compound  symmetry  case  functional  HSE06 N K-edge energy at the first inflection point [eV]  N K-edge first-peak energy (HSE06) [eV]  cross section σ at the first nitrogen K-edge NEXAFS peak with the HSE06 hybrid functional [Mb]  energy of the strongest N K-edge peak (HSE06) [eV]
LiNO3  R-3c, #167  element: N, hole: whole  HSE06, with a whole hole  403.9  404.3  6.318  404.3